Calculated properties

| Formula | System | Theory | Result |
|---|---|---|---|
| first-order saddle point on the gas-phase ligand-exchange pathway from WOF4 + Ga(CH3)3 to WO(CH3)F3 + Ga(CH3)2F | on the singlet potential energy surface | ωB97X-D3(BJ) | d(W–F) of the breaking bond 2.58 Å; MBO of the breaking W–F bond 0.14; d(Ga–C) of the breaking bond 2.91 Å; MBO of the breaking Ga–C bond 0.07; forming W–C bond length 2.16 Å; BO_Mayer(W–C) of the forming bond 0.98 |
| complexed product pair [W(OH)F5···SiF(OSiH3)3] from the reaction of WF6 with Si(OH)(OSiH3)3 in the gas phase | singlet; second reactant: a molecular model of a lone silanol; surface modeled: silica | ωB97X-D3(BJ) | W-F internuclear distance for the bond broken in going from reactants to products 5.95 Å; W-F MBO (bond broken on reaction) 0.00; Si-O internuclear distance for the bond broken in going from reactants to products 3.53 Å; Si-O MBO (bond broken on reaction) 0.00; W-O internuclear distance for the bond formed in going from reactants to products 1.81 Å; bond order (Mayer) of the W–O bond formed on going from reactants to products 1.39 |